First-principles data

KCd$_2$Mg$_2$As$_3$ (space group R-3m, no. 166)
functional: DFT-PBEsol
formation energy: -0.41 eV/atom

ramsdellite TiO2 (space group Pnma), +2.4% uniaxial strain along [001]
functional: hybrid DFT (HSE06)
theoretical band gap: 4.14 eV
experiment: unstrained TiO2 (phase not stated): band gap 3.0 eV (298 K)

Sr$_2$CaSn$_3$O$_9$ (space group Pm, no. 6)
functional: DFT (LDA)
mean electron effective mass: 0.40 m_e

Ag$_3$SbTe$_4$ (space group C2/m, no. 12)
functional: DFT (r2SCAN)
density of states within about 0.2 eV of the Fermi level: 0.407 states/eV per atom

Y3CoAlS7 (space group P63)
functional: DFT-PBEsol
volume: 19.2 Å³/atom

In6GaAs7 (space group R3)
functional: hybrid DFT (HSE06)
mean electron effective mass: 0.03 m_e

Ir$_2$AgCu$_4$ (space group R3m, no. 160)
functional: BEEF-vdW
density of states within about 0.2 eV of the Fermi level: 0.638 states/eV per atom

CH$_3$N$_3$O$_2$Se (space group P-1, no. 2), -0.8% equibiaxial strain in (010)
functional: PET-MAD-S 1.6+D3(BJ) (machine-learned potential)
volume: 11.6 Å³/atom